Q: What does r2SCAN+U give for Tl2Ba2CaCu2O8 (I4/mmm)?
A: The spin moment of Cu is 0.55 μB.